1. self-trapped holes (a peroxide at charge +2) in amorphous In-Ga-Zn oxide (In:Ga:Zn = 1:4:1), on atoms within a few Å of an O site at the top of the valence band, originally bonded to Ga at 1.86 Å, Zn at 2.01 Å, Zn at 2.03 Å, Zn at 2.19 Å, Fermi level at the conduction band minimum, against the perfect film: DD-PBE0 (remark: a learned potential made the glass; not checked against measurements, and a related check on crystals missed; one site in one model) formation energy (charge +2) 5.06 eV
2. [MoO₂(PO₄)(OH)(H₂O)]2- (solvent: water), octahedral, singlet, ligand bound by 2 phosphoryl O; ligand, in any protonation state: phosphate: ωB97M-V/SMD//B3LYP-D4 with 12 explicit outer waters total intrinsic atomic orbital charge on the outer waters -0.45 e
3. Al₂O₃/Si(001), Si atom (bonded to 3 Si at 2.38 to 2.43 Å; 0.0 Å from the defect's centre; 0.2 Å into the Si from the interface) at a Si dangling bond (backed by three Si) (charge -1; 0.2 Å into the Si from the interface) in a stack: PBEsol ΔSCF on HSE06 geometries (remark: atoms' shifts narrowly missed their lab check; one small model of the interface; the frozen core made Si's shifts 12% too large in test molecules) core-level Si 2p binding-energy shift (relative to the same atom without the defect) -1.20 eV, initial-state part of the Si 2p shift (relative to the same atom without the defect) -0.95 eV, final-state (screening) part of the Si 2p shift (relative to the same atom without the defect) -0.25 eV
4. HfO₂(1̄11) (monoclinic, hydroxylated, 2.3 terminal OH nm⁻² + 2.3 bridging OH nm⁻²), reacted Hf(NMe2)4 (split into C6H18HfN3 (on Hf and O) and C2H7N (with H from the slab, with no bond to the surface)), areal coverage of 0.76 per square nanometer: r2SCAN on r2SCAN+rVV10 geometries (remark: other products may be lower) shift of the vacuum level by the adsorbate (relative to the adsorbate-free surface) -0.53 eV
5. methylated amorphous SiO₂ as a model for SiOCH, with 2.8 Si–CH₃ nm⁻² and 1.4 OH nm⁻², bis(2,4-dimethylpentadienyl)ruthenium adsorbed on a full inhibitor layer of (dimethylamino)trimethylsilane (bound by SiMe3(NMe2) + H* → SiC3H9* + C2H7N; 0.7 per nm²), lateral cell area: 1.45 nm²: transition-state theory on rev-vdW-DF2//r2SCAN+rVV10 (remark: not checked against measurements; one patch of a glass that a learned potential made; the slab may have a lower form; with estimated vibrations) log10 of the rate constant of molecular desorption in s⁻¹ (150 °C) 12.9
6. Al₃Sc (Pm3̄m, No. 221), Nb_Sc defect: PBEsol + defect scattering theory (remark: not checked against measurements) residual resistivity in the dilute limit 6.40 μΩ cm per at.%
7. Si(100)-(2×1), with one H on each dimer atom, one impact of a neutral 25 eV Ar atom, incident along the normal, aimed at a point 0.1 Å from the middle of the widest gap between the top atoms, on a line that passes 1.91 Å from Si 1.2 Å below the top and 0.15 Å from Si 2.5 Å below the top, slab at 0 K, depths below the host's highest atom, negative above it: r2SCAN molecular dynamics (remark: one trajectory, not a mean) distance from the projectile to its nearest atom (at 39.9 fs) 1.60 Å, distance from the projectile to its nearest atom (at 41.8 fs) 1.62 Å, distance from the projectile to its nearest atom (at 166.4 fs) 3.23 Å, distance from the projectile to its nearest atom (at 291.8 fs) 2.51 Å, distance from the projectile to its nearest atom (at 417.2 fs) 2.76 Å, distance from the projectile to its nearest atom (at 542.6 fs) 2.71 Å
8. Ru(0001) surface covered by disordered RuO₂ with 3.8 OH/nm² (Ru native-oxide model), reaction O-H* + Ru(tmm)(CO)3 → O-Ru(CO)3(tmm·H)* (Ru(tmm)(CO)3 = tricarbonyl(trimethylenemethane)ruthenium), lateral cell area: 1.57 nm²: RPBE//r2SCAN+rVV10 (remark: r2SCAN+rVV10 missed its lab check on barriers; a lower path may exist; its electronic state is in doubt; one patch of a glass that a learned potential made) transition-state energy (relative to the separated reactants) 1.57 eV
9. α-Al₂O₃, Ir_Al defect: HSE06 (remark: this charge state isn't settled) distance from the Ir atom to its nearest neighbour, O (charge 0) 2.02 Å, displacement of the Ir atom from the lattice site (charge 0) 0.08 Å, distance from the Ir atom to its nearest neighbour, O (charge -1) 2.03 Å, displacement of the Ir atom from the lattice site (charge -1) 0.04 Å, distance from the Ir atom to its nearest neighbour, O (charge -4) 1.94 Å, displacement of the Ir atom from the lattice site (charge -4) 0.99 Å
10. reaction HI* → H* + I* on Al/Ni-terminated NiAl(110) precovered with 4.3 I per nm², simulation cell of 0.94 nm² in the surface plane: r2SCAN+rVV10//rev-vdW-DF2 (remark: the same calculation in rev-vdW-DF2 missed its lab check on clean surfaces' barriers; the top lies below the separated reactants or products) activation barrier from the adsorbed reactant -0.01 eV, reverse activation barrier from the separately adsorbed products 1.24 eV
11. gaseous PhOMe⁻, doublet, in loosely held pieces, anion of: anisole: ωB97X-D3(BJ) (remark: the ion is at best metastable) zero-point energy 3.347 eV
12. reaction SiH2I* → SiHI* + H* on Si-terminated ZrSi2(021) (axes c < a < b): RPBE//rev-vdW-DF2 activation barrier from the adsorbed reactant 0.52 eV
13. SiI₃ adsorbed on the Ni/Si termination of NiSi(111): rev-vdW-DF2 shortest bond from adsorbate Si to surface Ni 2.20 Å, shortest bond from adsorbate I to surface Si 2.68 Å, longest I-Si bond length within the adsorbate 2.79 Å
14. unsupported (1̄11) nanosheet comprising 5 cationic layers of m-Hf₀.₅Zr₀.₅O₂ (P21/c), alternate-plane Hf/Zr ordering, with in-plane lattice relaxation, areas of the bulk-truncated slab, bare surfaces: r2SCAN+rVV10 (remark: not checked against measurements) spacing between cation layers 1 and 2 (counted from the surface, mean of both faces) 3.179 Å, spacing between cation layers 2 and 3 (counted from the surface, mean of both faces) 3.171 Å
15. reaction PHCl₂(g) + e⁻ → PCl₂⁻(g) + H(g): r2SCAN-D4//ωB97X-D3(BJ) (remark: not checked against measurements) thermochemical threshold energy at 0 K 1.47 eV
16. L12 AlZr₃: r²SCAN (remark: not checked against measurements) squared Drude plasma energy 14.1 eV²
17. Si₂Ti (Fddd, No. 70), V_Ti–B complex, B coordination: 4 Si + 2 Ti, vacancy E_f included, reference states: α-B (rhombohedral) and pure Ti: PBEsol on rescaled r2SCAN geometries (remark: not checked against measurements) solution energy (without zero-point energy) 4.56 eV
18. polar orthorhombic (Pca21) HfO2 with Si on 6.25% of the cation sites, (001) film at -1% biaxial strain, one quasi-random Hf30Si2O64 cell, single domain, axis 1 the long one and 3 along the polarization as counted from fluorite: PBEsol (remark: not checked against measurements) elastic constant C11 346 GPa, elastic constant C22 388 GPa, elastic constant C33 399 GPa, elastic constant C23 143 GPa, elastic constant C13 106 GPa, elastic constant C12 148 GPa
19. monoclinic (P21/c) ZrO2 with Ga on 6.25% of the cation sites and compensating vacancies on 1.56% of the O sites, stress-free, one quasi-random Zr30Ga2O63 cell: HSE06 (remark: not checked against measurements) mean optical permittivity 4.44
20. gas-phase reaction Al(NMe2)3 → AlH(NMe2)2 + MeN=CH2: transition-state theory on ωB97M-V//PBE0-D3(BJ) (remark: not checked against measurements) log10 of the high-pressure rate constant in s⁻¹ (200 °C) -6.4, log10 of the high-pressure rate constant in s⁻¹ (300 °C) -2.9, log10 of the high-pressure rate constant in s⁻¹ (400 °C) -0.4
21. diamond-cubic Ge (Fd-3m), interstitial Pt: r²SCAN distance from the Pt atom to its nearest neighbour, Ge (charge 0) 2.45 Å
22. InGaZnO4 (P2/m), Ga on Zn's site next to interstitial O, Ga and Zn ordered in rows, charge -1, on the O site with 2 Ga at 1.89 to 1.90 Å and 2 Zn at 1.99 to 2.34 Å, atom: O with 2 Ga at 1.79 to 1.82 Å and 1 Zn at 1.99 Å, part of the defect: r2SCAN ΔSCF (remark: such values missed their lab check) core-level O 1s binding-energy shift (relative to the mean over O's sites in the perfect crystal) -1.77 eV, initial-state part of the O 1s shift (relative to the mean over O's sites in the perfect crystal) -2.07 eV, final-state (screening) part of the O 1s shift (relative to the mean over O's sites in the perfect crystal) 0.30 eV
23. Nb(110) bearing 0.8 terrace F per nm², etch step *Nb + *F → NbF(g) (the Nb is an adatom, and takes F from the terrace), lateral cell area of 1.23 nm²: RPBE//r2SCAN+rVV10 (remark: not checked against measurements; its electronic state is in doubt) reaction energy (to the adsorbed products, before desorption) 0.43 eV
24. β-ZrF₄(100) with one added ZrF₄ unit, reaction ZrCl2* + F* + HCl(g) → ZrCl3* + HF(g) at the added Zr atom (originally bonded to 6 F), lateral cell area of 1.54 nm²: ωB97M-V//r2SCAN+rVV10 (remark: not checked against measurements) reaction energy of the ligand's uptake 0.29 eV
25. substitutional N at the O site in amorphous In₂O₃, in place of an O atom that had three In nearest neighbors at 2.02, 2.10 and 2.16 Å: HSE06 (remark: a learned potential made the glass; not checked against measurements, and a related check on crystals missed; a single hole may be bound too weakly; one site in one model) effective correlation energy U 0.60 eV
26. gaseous SnF2(NH2)⁺, singlet, cation of: amidodifluorotin: ωB97X-D3(BJ) (remark: a structure keeps a stray imaginary mode) zero-point energy 0.793 eV, highest harmonic wavenumber 3691 cm-1
27. substitutional N on the O site in amorphous In-Zn-O (In:Zn = 1:5), at an O site with original bond lengths of 1.96, 1.98 and 2.00 Å (Zn–O) and 2.23 Å (In–O): r²SCAN (remark: a learned potential made the glass; not checked against measurements, and a related check on crystals missed; a single hole may be bound too weakly; one site in one model; the holes would rather be in the valence band) transition level below conduction band (+1/0) 0.87 eV, transition level above valence band (+1/0) -0.01 eV
28. 4H-CSi (P6₃mc, No. 186), Nᵢ-P_Si associate, 4H polytype, charge +1, spin 1/2, on the quasi-cubic site of Si, about C1 symmetry, nucleus: C with 4 Si at 1.86 to 1.88 Å, 2.83 Å from the atom with the most spin, mean of 2 alike: HSE06 principal ¹³C hyperfine value (smallest in size) 10.7 MHz, principal ¹³C hyperfine value (middle in size) 10.9 MHz, principal ¹³C hyperfine value (largest in size) 18.3 MHz, core-polarization part of the isotropic ¹³C hyperfine coupling -2.05 MHz
29. gaseous AsH(SiMe3), name: hydrido(trimethylsilyl)arsenic: ωB97M-V//ωB97X-D3(BJ) (remark: not checked against measurements) adiabatic ionization energy (the cation is rearranged) 7.35 eV
30. HfCu2P2 (P-3m1), r2SCAN structure: PBEsol + Boltzmann transport with a constant relaxation time (remark: the same calculation in r2SCAN missed its lab check on Hall coefficients for a constant mean free path; the mean Hall coefficient's sign depends on the scattering that is assumed) ordinary weak-field Hall coefficient at 295 K (negative if electron-like) (field along a) -4.09 ×10⁻¹⁰ m³/C, ordinary weak-field Hall coefficient at 295 K (negative if electron-like) (field along c) 18.3 ×10⁻¹⁰ m³/C, ordinary weak-field Hall coefficient at 295 K (negative if electron-like) (averaged over directions) 3.35 ×10⁻¹⁰ m³/C
31. P21/c HfO₂ with 6.25% of the cations replaced by Al, charge-balanced by O vacancies at 1.56% site concentration, polar-phase (001) in-plane lattice, ε∥ = -2%, this phase in its lowest-energy epitaxial orientation, single quasirandom Hf₃₀Al₂O₆₃ supercell: r2SCAN+rVV10 (remark: not checked against measurements) calculated band gap (counting any defect levels) 4.40 eV
32. Si(110) surface covered with adsorbed hydrogen, neutral P atom on Si's site, 1.25 nm² slab cell: r2SCAN+rVV10 (remark: this method missed its lab check) segregation energy from the sixth atomic layer to the top atomic layer (negative if favourable) 0.17 eV, segregation energy from the sixth atomic layer to the second atomic layer (negative if favourable) 0.05 eV, segregation energy from the sixth atomic layer to the third atomic layer (negative if favourable) 0.02 eV, segregation energy from the sixth atomic layer to the fourth atomic layer (negative if favourable) 0.00 eV, segregation energy from the sixth atomic layer to the top atomic layer, with that site's H gone to the gas as ½ H2 (negative if favourable) -0.87 eV